At the r2SCAN meta-GGA level, the vanadium boride V$_{5}$B$_{12}$ in C2/m, no. 12 shows a formation energy per atom of -0.65 eV atom⁻¹. At the r2SCAN meta-GGA level, the zirconium nickel tin antimonide Zr$_{15}$Ni$_{16}$Sn$_{16}$Sb in I$\bar{4}$3m, no. 217 shows a bulk elastic modulus of 130 GPa. At the r2SCAN meta-GGA level, the barium scandium germanide BaScGe in P4/nmm, no. 129 shows a bulk elastic modulus of 38 GPa. According to DFT-LDA, the ytterbium niobium carbide Yb$_{6}$Nb$_{13}$C$_{18}$ in R$\bar{3}$, no. 148 has a total magnetic moment per atom of 0.00 Bohr magnetons per atom.